formula & system & theory & remark & length of the shortest magnesium–oxygen bond [angstrom] & longest Mg–O bond length [angstrom] & Mg–O(ads) bond length [angstrom] \\
\hline
hydroxylated (111) surface of MgO with a bridging OH coverage of 13.1 nm⁻² & surface Mg atom (bonded to 5 O, and to O of the adsorbate; 1.1 Å below the adsorbate-free surface's top heavy atom; one of 3 alike) beside the adsorbed product of the step OH* + MeSO3H → O3SMe* + H2O, θ = 1.09 nm⁻² & r2SCAN+rVV10 & the product may have lower forms & 1.99 & 2.08 & 2.26 \\